First-principles data

TiMoN2 in R-3m, rhombohedral
functional: LAK
density of states within about 0.2 eV of the Fermi energy: 0.484 states/eV per atom
average Fermi velocity: 5.525 10⁵ m/s

Nb3Ru2Al7 in Fmmm, orthorhombic, (100)-plane biaxial strain: -0.5%
functional: DFT-r2SCAN
density of states within about 0.4 eV of the Fermi energy: 0.648 states/eV per atom
strain energy per atom: 0.932 meV atom⁻¹
⟨σ∥⟩ (tension positive): -1.627 GPa